{"formula": "ZnBeSi2P4", "sg": "I-4, No. 82", "case": "vacancy on the Zn sublattice (V_Zn)", "xc": "r²SCAN with HSE06 band edges", "remark": "further charges may be stable", "ZPL (e⁻ capture at q = +2) [eV]": 1.21, "lattice reorganization energy λ (e⁻ capture, initial q = +2) [eV]": 0.24, "average vibrational quantum for electron capture by a centre of charge +2 [meV]": 36, "S (Huang–Rhys, lower bound) for e⁻ capture at q = +2": 6.7, "classical nonradiative multiphonon (NMP) barrier for electron capture in charge state +2 [eV]": 0.98, "luminescence band maximum for radiative capture of an electron by the defect with charge +2 [eV]": 0.97}